Calculated properties

According to r2SCAN, Y9C (P63/mcm) has a formation enthalpy of -0.1 eV per atom. According to r2SCAN+U, Mn₄Ta₂O₉ (P3̄c1, trigonal) has a formation enthalpy of -2.6 eV per atom. At the r2SCAN+rVV10 level, LaWO₅ (P1̄, triclinic) shows a formation enthalpy of -2.8 eV per atom. At the r2SCAN+U level, Cu₄SiO₆ (C222, orthorhombic) shows a formation enthalpy of -1.4 eV per atom. At the r2SCAN+U level, V₇O₉ (R3c, rhombohedral) shows a formation enthalpy of -2.4 eV per atom. According to r2SCAN+U+rVV10, BiTiSiO5 (P4/nmm) has a formation enthalpy of -2.4 eV per atom. At the r2SCAN level, MnTa₅N₃ (Cm, monoclinic) shows a formation enthalpy of -0.9 eV per atom. At the r2SCAN level, NaTi(HF2)F4 (P-1) shows a formation enthalpy of -3.1 eV per atom.